Computed values

r²SCAN gives CuBaAsF (P4/nmm) a fluorine electric field gradient (Vzz) of 1.01 ×10²¹ V/m² and an EFG asymmetry (F) of 0.00.